Calculated properties

| Formula | Symmetry | Case | Functional | Remark | Result |
|---|---|---|---|---|---|
| amorphous indium gallium zinc oxide with an atomic ratio of In:Ga:Zn = 2:1:3 | - | hydroxyl's O at interstitial H (charge +1) | r2SCAN with a full core hole | such values missed their lab check; a learned potential made the glass; some sites include a lasting rearrangement of the glass | 1σ spread in the O K-edge centroid shift across 29 sites 0.24 eV; change in centroid energy of an atom's O K-edge absorption on introducing the defect, averaged over the 8 sites with a first coordination shell of 2 In and 1 Zn 1.00 eV; O K-edge NEXAFS centroid shift from the defect-free reference at the same atom, averaged over 3 sites with 3 In nearest neighbors 1.10 eV; mean O K-edge center-of-mass shift with respect to the defect-free structure at the same site, 5 sites bonded to 1 In, 1 Ga and 1 Zn 0.81 eV; change in centroid energy of an atom's O K-edge absorption on introducing the defect, averaged over the 5 sites with a first coordination shell of 1 In and 2 Zn 1.14 eV; O K-edge NEXAFS centroid shift from the defect-free reference at the same atom, averaged over 5 sites with 3 Zn nearest neighbors 0.90 eV |
| one gold atom adsorbed on a 1T-phase PtS₂ monolayer | - | - | r2SCAN+rVV10 | - | nearest-neighbour distance to S at the saddle point for the most facile hop 2.28 angstrom; adatom height at the transition state of the easiest hop, relative to the clean surface's outermost atom 2.16 angstrom; Bader charge at the transition state of the lowest-barrier hop -0.01 e; magnitude of the adatom's Hirshfeld spin moment at the transition state of the lowest-barrier hop 0.51 Bohr magnetons |
| (101) face of α-cristobalite (SiO₂) bearing 4.9 single silanols (≡Si–OH) per square nanometre | - | reaction O-H* + POCl3 → O-POCl2* + HCl (first ligand exchange), calculated in a cell of 1.63 square nanometers | HSE06-D3(BJ)//r2SCAN+rVV10 | - | E_LUMO − E_vac of the slab after reaction, with any gaseous byproduct removed -1.78 eV |
| O-vacancy defect close to the Al₂O₃ (amorphous)/SnO(001) heterointerface | - | within amorphous Al₂O₃ at 2.6 Å from interface 2, bonded neighbors of site: 3 Al, EF − EV(SnO) = 0, vs. molecular O₂ | HISS | one site in one model; a lower structure may be missing; not checked against measurements | defect formation energy in charge state +2 5.85 eV |
| amorphous Ga-Zn oxide (Ga:Zn = 1:1) | - | O atom (bonded to 2 Ga and 1 Zn; 3.21 Å from the defect) at an O vacancy (charge +2; the missing O was bonded to 2 Ga and 1 Zn; nearest metals Ga at 2.7 Å, Ga at 3.2 Å, Ga at 3.3 Å, Zn at 3.4 Å and Ga at 3.5 Å) | DFT (r2SCAN) | not checked against measurements; a learned potential made the glass; includes a lasting rearrangement of the glass; without the cell's charged background, about 0.2 eV higher per unit of positive charge; with the core hole its sign may differ | O 1s binding energy shift without final-state effects, relative to the O average in the defect-free film -0.03 eV; initial-state ΔBE(O 1s) vs. the same atom without the defect -0.10 eV |
| reaction TaCp(CO)4* → TaCp(CO)3* + CO* on N-terminated ε-TaN(10-11) | - | - | optB88-vdW//rev-vdW-DF2 | this method puts whole depositions too far uphill | energy of reaction with all species adsorbed separately -2.19 eV |
| H_i in a-In-Hf-Zn-O (In:Hf:Zn = 3:1:2) | - | 145-atom cell, configuration 4 | DFT (r2SCAN) | a learned potential made the glass; not checked against measurements; the RPA puts such levels lower in energy | (+1/-1) CTL below the CBM (minimum-energy site for each charge, hydridic H only at -1) -0.65 eV; EC − ε(+1/-1) with each charge state at its lowest-energy site -0.56 eV |
| reaction SiH₂I₂* → SiHI₂* + H* on Si-terminated CoSi₂(111) precovered with 0.7 iPr-dad per nm² | - | 1.49 nm² cell, iPr-dad: 1,4-diisopropyl-1,4-diazabutadiene | rev-vdW-DF2 | the saddle is mainly another motion than the bond's breaking | stretched Si-H bond length in the TS geometry (bond breaking) 1.54 angstrom; abs(ν_imag) at the TS, rigid slab 25 1/cm; q_Bader(ads) at the TS -0.10 e; ΔZPE‡ (forward) -0.05 eV |
| wurtzite-phase ZnO(0001) ALD starting surface with 5.6 bridging hydroxyls (OH) per nm² | - | reaction OH* + EtOH → OEt* + H2O (surface group's replacement), cell cross-section 1.08 nm² parallel to the surface | HSE06-D3(BJ)//r2SCAN+rVV10 | not checked against measurements; the polar slab has an unscreened field; the product isn't quite the equation's | net reaction energy including product desorption, from separated reactants to separated products -0.16 eV; energy of the adsorbed products relative to the separated reactants, before desorption -1.27 eV; E_des of the gaseous product 1.11 eV |
| W on Ga's site near the interface of amorphous SiO2 on amorphous InGaZnO4 (model 2) | - | 1.8 Å into the amorphous InGaZnO4 from interface 1 | DFT (r2SCAN) | one site in one model; shallow levels aren't counted; includes a wider rearrangement of the stack | equilibrium charge state over the entire bandgap of amorphous InGaZnO₄ 3 e |
| W_Ir substitutional defect at the coincidence interface between IrAl(110) and O-terminated SiO₂(0001) (α-quartz) | - | area per solute 1.27 nm², supercell with 10:6 surface cells, rotation angle 0°, in-plane strains in SiO₂ of 1.4% and -0.6% | RPBE | the same calculation in r2SCAN missed its lab check; an idealized interface, with no sites tried inside the SiO2; the partner has distorted; the conductor would break within itself first; the fracture surfaces are metastable; the bare oxygen-rich face may have a lower form | Δ(2γ_int) per solute atom in the Rice-Wang model, solute on the IrAl fracture surface (negative = embrittling) 1.15 eV |
| amorphous In-Ga-Zn oxide (In:Ga:Zn = 1:1:2) | - | Ga atom (with a share of the trapped electrons; neighbours O at 1.89, 1.90 and 1.91 Å; nearest metal In at 2.66 Å; 1.63 Å from the defect) at an O vacancy holding one H (charge -1; as H on metal; the missing O was bonded to 1 In, 1 Ga and 2 Zn; nearest metals In at 1.6 Å, Ga at 1.6 Å, Zn at 2.5 Å, Ga at 2.9 Å and Zn at 2.9 Å) | HSE06 on r2SCAN geometries | such values missed their lab check; a learned potential made the glass; metals trap two of the electrons, and in HSE06 such forms are almost never as stable as charge +1 | ⁷¹Ga quadrupolar coupling constant C_Q -14.3 MHz; asymmetry parameter of the nuclear quadrupole interaction 0.70 |
| an O vacancy near the interface of orthorhombic Hf0.5Zr0.5O2(100) on amorphous Al2O3 | - | 2.1 Å into the orthorhombic Hf0.5Zr0.5O2 from interface 1, at a site bonded to 2 Hf + 1 Zr, Fermi level at the VBM of orthorhombic Hf0.5Zr0.5O2, against O2 molecules | DFT (r2SCAN) | one site in one model; not checked against measurements | defect formation energy in charge state +2 -0.57 eV; defect formation energy in charge state +1 2.77 eV; defect formation energy in charge state 0 6.48 eV; defect formation energy in charge state -1 11.15 eV; defect formation energy in charge state -2 15.51 eV |
| otherwise H-passivated Ge(001)-2×1 surface | - | reaction SiH3CH3(g) → SiH3* + CH3* (dissociative adsorption; SiH3 goes to the Sn atom and CH3 to the Ge atom) at neighbouring atoms of two dimers in one row (bare Ge and bare Sn), cell cross-section 2.56 nm² parallel to the surface | transition-state theory on r2SCAN+rVV10 | this method missed its lab check on barriers | base-10 logarithm of the per-site rate (s⁻¹, per free site) of barrier crossing from the gas at 1 Torr and 300 °C -6.5; base-10 logarithm of the per-site rate (s⁻¹, per free site) of barrier crossing from the gas at 1 Torr and 400 °C -5.4; base-10 logarithm of the per-site rate (s⁻¹, per free site) of barrier crossing from the gas at 1 Torr and 500 °C -4.5; log10 of the surface reaction rate constant in s⁻¹, starting from the adsorbed state, at 300 °C 0.0; log10 of the surface reaction rate constant in s⁻¹, starting from the adsorbed state, at 400 °C 1.8; log10 of the surface reaction rate constant in s⁻¹, starting from the adsorbed state, at 500 °C 3.0 |
| the reaction NiCl2* → NiCl* + Cl* on Ni/Si-terminated NiSi(111) precovered with 2.6 H per nm² | - | 1.16 nm² cell | rev-vdW-DF2 | this method missed its lab check on clean surfaces' barriers; the layer rearranges into a higher form than its reference, and a lower one may exist; it may split as it lands | forward activation barrier from the adsorbed reactant 0.53 eV |
| wurtzite GaN | P6₃mc | gallium-site lithium adjacent to a fluorine interstitial defect, charge -2, spin 1/2, about Cs symmetry, nucleus: Li with 1 F at 1.76 Å and 3 N at 2.01 to 2.06 Å, part of the defect, 2.87 Å from the atom with the most spin | r2SCAN on HSE06 geometries | - | contact hyperfine coupling to the lithium-7 nucleus -1.09 MHz; axial component b of the ⁷Li hyperfine tensor (A∥ = A_iso + 2b) 1.28 MHz; e²qQ/h for ⁷Li -0.30 MHz; Voronoi atomic spin population ρ 0.001 electrons |